Simulation summary

1. hydrogenated a-SiCN containing 21 atom % H (Si<sub>46</sub>N<sub>32</sub>C<sub>26</sub>H<sub>28</sub> supercell), reaction Si-N + HCl → Si-Cl + H-N of one molecule with one Si-N bond, at one 1.73 Å bond picked as typical, with the attacked Si bonded to 2 N and 2 C, and the leaving N to 3 Si at angles of 121° and 122° to the bond, before the molecule comes: r2SCAN+rVV10 (remark: the glass is a bond-switching model) Bader charge on the attacked Si atom 2.95 e, Bader charge on the leaving N atom -2.30 e
2. beta-trisilicon tetranitride, Pd-for-Si substitution (Pd<sub>Si</sub>), charge -2, spin 1, about Cs symmetry, nucleus: N with 3 Si at 1.74 to 1.76 Å, 3.0 Å from the atom with the most spin: DD-PBE0 on HSE06 geometries a<sub>iso</sub>(¹⁴N) 2.46 MHz, dipolar hyperfine coupling T of ¹⁴N (A∥ = A<sub>iso</sub> + 2T) 0.88 MHz, e²Qq/h (¹⁴N) -2.32 MHz, net spin within the atom's Voronoi cell 0.033 electrons
3. diamond cubic Si (Fd-3m), Au on Si's site next to Sn on Si's site, charge 0, spin 1/2, about Cs symmetry: HSE total spin population on the Au atoms 0.17 electrons, total spin population on the Si atoms 0.82 electrons, total spin population on the Sn atoms 0.00 electrons
4. Ti<sub>5</sub>Si<sub>3</sub> (pentatitanium trisilicide) (P6<sub>3</sub>/mcm, No. 193), La-for-Si substitution (La<sub>Si</sub>): PBEsol on r2SCAN geometries (remark: not checked against measurements) dissolution energy of La with elemental bulk La and Si as reference states 5.29 eV